According to r2SCAN+D3(BJ), Hf3ZrSe7Te (space group P3m1) has a density of states within about 0.4 eV of the Fermi level of 0.156 states/eV per atom.